When the gas-phase dissociative ionization e⁻ + InCl2(SMe) → InCl2 + SMe⁺ + 2 e⁻ is calculated with PBE0-D3(BJ)//ωB97X-D3(BJ) (remark: not checked against measurements), the thermochemical threshold energy at 0 K is 11.82 eV.
We ran r2SCAN-D4//ωB97X-D3(BJ) on the gas-phase dissociative ionization e⁻ + MoOCl(OH) → MoO(OH)⁺ + Cl + 2 e⁻ (remark: not checked against measurements) and found that its thermochemical threshold energy at 0 K is 12.43 eV.
When the gas-phase dissociative electron attachment e⁻ + Ti(MeCp)I3 → TiI3⁻ + MeCp is calculated with B2GP-PLYP-D3(BJ)//ωB97X-D3(BJ) (remark: not checked against measurements), the thermochemical threshold energy at 0 K is 1.53 eV.
We ran B2GP-PLYP-D3(BJ)//ωB97X-D3(BJ) on the gas-phase dissociative ionization e⁻ + InMe(NHMe) → In(NHMe)⁺ + CH3 + 2 e⁻ (remark: not checked against measurements) and found that its thermochemical threshold energy at 0 K is 7.97 eV.
We ran r2SCAN-D4//ωB97X-D3(BJ) on the gas-phase dissociative electron attachment e⁻ + AlMe2(SiH3) → AlMe2 + SiH3⁻ (remark: not checked against measurements) and found that its thermochemical threshold energy at 0 K is 1.53 eV.
We ran CCSD(T)//ωB97X-D3(BJ) on the gas-phase ion-pair formation e⁻ + TiCl(OMe)2 → TiCl(OMe)⁺ + OCH3⁻ + e⁻ (remark: not checked against measurements) and found that its thermochemical threshold energy at 0 K is 10.45 eV.
We ran CCSD(T)//ωB97X-D3(BJ) on the reaction GeCl(OH)$_{3}$(g) + e⁻ → Ge(OH)$_{3}$⁻(g) + Cl(g) (remark: not checked against measurements) and found that its thermochemical threshold energy at 0 K is 1.66 eV.
We ran B2GP-PLYP-D3(BJ)//ωB97X-D3(BJ) on the gas-phase ion-pair formation e⁻ + SiF3(NH3) → SiF3⁻ + NH3⁺ + e⁻ (remark: not checked against measurements) and found that its thermochemical threshold energy at 0 K is 8.14 eV.
When the gas-phase dissociative electron attachment e⁻ + GeMe3(NHMe) → GeMe2(NHMe) + CH3⁻ is calculated with ωB97M-V//ωB97X-D3(BJ) (remark: not checked against measurements), the thermochemical threshold energy at 0 K is 3.26 eV.
When the gas-phase DI process e⁻ + Ti(GeH$_{3}$)Cl$_{3}$ → 2e⁻ + TiCl$_{3}$⁺ + GeH$_{3}$ is calculated with PBE0-D3(BJ)//ωB97X-D3(BJ) (remark: not checked against measurements), the thermochemical threshold energy at 0 K is 10.56 eV.
When the EI fragmentation Os(OH)$_{2}$ + e⁻ → [OH]⁺ + Os(OH) + 2e⁻ (gas phase) is calculated with B2GP-PLYP-D3(BJ)//ωB97X-D3(BJ) (remark: not checked against measurements; a ground state's spin is unsure), the thermochemical threshold energy at 0 K is 17.24 eV.
We ran r2SCAN-D4//ωB97X-D3(BJ) on dissociative electron capture by gaseous FeBr(CO)$_{3}$ to form the FeBr(CO)$_{2}$⁻ anion and neutral CO (remark: not checked against measurements; the double hybrid and the other functionals disagree; a ground state's spin is unsure) and found that its thermochemical threshold energy at 0 K is -1.24 eV.
We ran CCSD(T)//ωB97X-D3(BJ) on dissociative electron ionisation of isolated Y(SH) (products: Y, SH⁺, 2 e⁻) (remark: not checked against measurements; an atom's spin-orbit lowering may be too small) and found that its thermochemical threshold energy at 0 K is 14.28 eV.
When gas-phase formation of a rearranged OAc⁺ ion via e⁻ + Ir(OAc)$_{3}$ → Ir(OAc)$_{2}$ + OAc⁺ + 2e⁻ is calculated with PBE0-D3(BJ)//ωB97X-D3(BJ) (remark: not checked against measurements), the thermochemical threshold energy at 0 K is 11.14 eV.
We ran r2SCAN-D4//ωB97X-D3(BJ) on the gas-phase dissociative ionization e⁻ + MoMeF2 → MoF2⁺ + CH3 + 2 e⁻ (remark: not checked against measurements) and found that its thermochemical threshold energy at 0 K is 11.40 eV.
When the gas-phase dissociative ionization e⁻ + Nb(OEt)5 → Nb(OEt)4⁺ + OEt + 2 e⁻ is calculated with r2SCAN-D4//ωB97X-D3(BJ) (remark: not checked against measurements; a structure keeps a stray imaginary mode), the thermochemical threshold energy at 0 K is 8.51 eV.
When the gas-phase dissociative electron attachment e⁻ + Si(NMe2)2(OiPr) → Si(NMe2)2 + OiPr⁻ is calculated with r2SCAN-D4//ωB97X-D3(BJ) (remark: not checked against measurements), the thermochemical threshold energy at 0 K is 1.37 eV.
We ran PBE0-D3(BJ)//ωB97X-D3(BJ) on gas-phase negative ion formation via e⁻ + WH$_{2}$Cl$_{3}$ → WH$_{2}$Cl$_{2}$ + Cl⁻ (remark: not checked against measurements; a structure keeps a stray imaginary mode) and found that its thermochemical threshold energy at 0 K is 0.08 eV.
We ran B2GP-PLYP-D3(BJ)//ωB97X-D3(BJ) on the EI fragmentation GaH(AsH$_{3}$) + e⁻ → [AsH$_{3}$]⁺ + GaH + 2e⁻ (gas phase) (remark: not checked against measurements) and found that its thermochemical threshold energy at 0 K is 9.87 eV.
When the gas-phase ion-pair formation e⁻ + B(CH2tBu)Cl2 → BCl2⁻ + CH2tBu⁺ (rearranged) + e⁻ is calculated with r2SCAN-D4//ωB97X-D3(BJ) (remark: not checked against measurements), the thermochemical threshold energy at 0 K is 9.39 eV.
When RuHCl$_{2}$⁺ formation from gas-phase RuH$_{2}$Cl$_{2}$ (e⁻ + RuH$_{2}$Cl$_{2}$ → RuHCl$_{2}$⁺ + H + 2e⁻) is calculated with PBE0-D3(BJ)//ωB97X-D3(BJ) (remark: not checked against measurements), the thermochemical threshold energy at 0 K is 11.99 eV.
When the gas-phase dissociative ionization e⁻ + InF3(PMe3) → InF3⁺ + PMe3 + 2 e⁻ is calculated with r2SCAN-D4//ωB97X-D3(BJ) (remark: not checked against measurements), the thermochemical threshold energy at 0 K is 14.25 eV.
We ran PBE0-D3(BJ)//ωB97X-D3(BJ) on the gas-phase ion-pair formation e⁻ + PhCN → Ph⁺ + CN⁻ + e⁻ (parent molecule: benzonitrile) (remark: not checked against measurements) and found that its thermochemical threshold energy at 0 K is 10.25 eV.
We ran B2GP-PLYP-D3(BJ)//ωB97X-D3(BJ) on the gas-phase dissociative ionization e⁻ + InMe2(NCO) → InMe2⁺ + NCO + 2 e⁻ (remark: not checked against measurements) and found that its thermochemical threshold energy at 0 K is 10.09 eV.